DFT results

With PBE0-D3(BJ)//ωB97X-D3(BJ), we obtain for gaseous GeMe2Br (name: bromodimethylgermanium) (remark: not checked against measurements) a vertical IP of 7.88 eV, an adiabatic ionization energy of 6.86 eV, an EA_vert of 1.19 eV, an EA_adiab of 2.00 eV and a vertical detachment energy (VDE) of the anion of 2.58 eV.
Calculations on Pt_i in amorphous TaN (relaxed from the largest voids, site-averaged) with PBEsol on r²SCAN geometries (remark: the same calculation in r2SCAN missed its lab check; a learned potential made the glass; other atoms move most in some hops; single hops understate the barrier to diffusion) yield an E_m of the easiest single hop of 1.96 eV and a solution energy at the easiest hop's saddle against bulk Pt of 2.30 eV.
With RPBE ΔSCF on r²SCAN+rVV10 geometries, we obtain for a surface Ni atom (bonded to 4 Si, and to Cl of the adsorbate; 0.2 Å above the adsorbate-free surface's top heavy atom) beside reacted AlMe2Cl (split into CH3AlCl (on Ni and Si) and CH3 (on Si)) on NiSi(010) (clean surface, Pnma indexing, b = shortest axis) (coverage 0.89 × 10¹⁴ cm⁻²) (remark: its lab check passed, but had no case like this; the thin slab distorts; the surface is metastable, as it has a lower form; other products may be lower) a ΔBE(Ni 2p3/2) vs. the substrate peak of -0.91 eV.
Calculations on the Σ7 (21-30)[0001] symmetric tilt grain boundary in hcp Hf with r²SCAN (remark: this method missed its lab check) yield an E_GB of 0.731 J/m² and an excess volume per unit area of 0.06 Å.
Calculations on wurtzite GaN alloyed with Y at 16.7% of the cation sites (film orientation (0001), -2% biaxial strain, Ga40Y8N48 simulation cell, one quasi-random structure) with r²SCAN+rVV10 (remark: this method missed its lab check) yield an ordinary component of the high-frequency dielectric tensor, E ⊥ c of 5.66 and an ε_zz^∞ (z ∥ c) of 5.88.
With ωB97M-V/SMD//B3LYP-D4, we obtain for cleavage of the Si–O bond in Si(OSiH3)(CH3)2-OSiH3, a molecular model of low-k organosilicate glass, by the F⁻ ion in water (direct mechanism with no adduct intermediate, 3 additional explicit waters, etchant concentration 1 mol/L) (remark: this method missed its lab check) an E_elec(RC) rel. to isolated reactants of -31.1 kJ mol⁻¹, an electronic energy of the transition state relative to the separated reactants (Si-F forms and Si-O breaks) of 50.0 kJ/mol and an electronic energy of the post-reactive complex measured from the reactants at infinite separation of -5.3 kJ mol⁻¹.
With ωB97X-D3(BJ), we obtain for gaseous W(CO)5(NH3) (name: amminepentacarbonyltungsten) a Hirshfeld charge on W of 0.02 e, an algebraically smallest Hirshfeld charge of an individual carbon monoxide ligand of -0.12 e, a Hirshfeld charge of the most positive CO ligand of -0.04 e and a Hirshfeld charge on the NH3 ligand of 0.27 e.
With DD-r²SCAN, we obtain for a vacancy of In next to a vacancy of O in InGaZnO4 in P2/m (with its cations ordered, on the In site with 6 O neighbours at a mean 2.19 Å and the O site with 3 In + 1 Zn neighbours at a mean 2.12 Å, net spin 1 μB at charge 0 and 0 μB at charge -1) a generalised configuration coordinate offset ΔQ between the 0 and -1 charge states of 3.04 amu^½ Å and a ΔR_max between charge states 0 and -1 of 0.19 Å.
With transition-state theory on RPBE//r²SCAN+rVV10, we obtain for the reaction HfCl4 → HfCl3* + Cl* (dissociative adsorption) on adsorbate-free Rh(111) (lateral cell area of 0.99 nm²) (remark: r2SCAN+rVV10 missed its lab check on barriers; its electronic state is in doubt; r2SCAN+rVV10's magnetism here may be an artefact) a lg(k/s⁻¹), adsorbed state → TS, at 100 °C of 9.2, a lg(k/s⁻¹), adsorbed state → TS, at 200 °C of 9.9, a lg(k/s⁻¹), adsorbed state → TS, at 300 °C of 10.4 and a lg(k/s⁻¹), adsorbed state → TS, at 400 °C of 10.7.
With LAK on r²SCAN geometries, we obtain for a Zn atom (bonded to 4 O; 2.53 Å from the defect) at interstitial H (charge -1; as H on metal; nearest metals Zn at 1.8 Å, In at 1.9 Å, Zn at 2.5 Å, In at 2.7 Å and Ga at 3.3 Å) in amorphous In-Ga-Zn oxide (In:Ga:Zn = 3:1:2) (remark: such values missed their lab check; a learned potential made the glass; usually not the lowest form at this charge; includes a lasting rearrangement of the glass) a ⁶⁷Zn quadrupolar coupling constant C_Q of 21.8 MHz.
With r²SCAN, we obtain for 4H-SiC (P63mc) with As on 2.08% of the C sites (1.0×10²¹ cm⁻³) (periodic array of neutral dopants, site beside 4 Si (hexagonal), at the undoped r2SCAN lattice, site symmetry 3m, no spin-orbit coupling) (remark: not checked against measurements; another form is close in energy, and other methods may prefer it; the Fermi level is uncertain) an ε_F − ε_c of 0.309 eV.
With ωB97M-V/SMD//B3LYP-D4, we obtain for the second transition state in the aqueous oxidation of the Si-H bond of SiH2(GeH3)-H (a cluster model of SiGe) by peracetic acid (3 further explicit waters, etchant at 1 mol/L, multistep oxidation; at this point: H-O forms, Si-H breaks, O-O breaks and H transfer) a Wiberg index of the scissile Si–H bond to the leaving group of 0.65, an IAO atomic charge at the Si centre of 0.72 e and a net atomic charge of the leaving H from IAO population analysis of -0.13 e.
With CCSD(T)//ωB97X-D3(BJ), we obtain for the gas-phase dissociative ionization e⁻ + BH2(NH2) → BH2 + NH2⁺ + 2 e⁻ (remark: not checked against measurements) a 0 K thermochemical threshold energy of 17.13 eV.
With r²SCAN+rVV10, we obtain for wurtzite AlN with Sc on 8.33% of the cation sites ((0001) film at -2% biaxial strain, one quasi-random Al44Sc4N48 cell) an effective coordination number of Al of 4.0, an average first-shell bond length of Al of 1.876 Å, an effective coordination number of Sc of 4.0, an average first-shell bond length of Sc of 2.035 Å, an effective coordination number of N of 3.9 and an average first-shell bond length of N of 1.884 Å.
With r²SCAN, we obtain for Ta at the Σ13 (510)[001] symmetric tilt grain boundary in bcc Mo (1.32 solute atoms per nm²) (remark: this method missed its lab check) a solute segregation energy from its most stable site in bulk Mo to the most favourable segregation site (negative for exothermic segregation) of -0.35 eV.
Calculations on the gas-phase reaction InH2(iPr) → InH2 + iPr with ωB97M-V//PBE0-D3(BJ) (remark: not checked against measurements) yield a reaction enthalpy for bond cleavage at 298 K of 228.0 kJ mol⁻¹, a ΔG (298 K, 1 bar) of 179 kJ mol⁻¹, a ΔG (500 K, 1 bar) of 146 kJ mol⁻¹ and a ΔG (700 K, 1 bar) of 113 kJ mol⁻¹.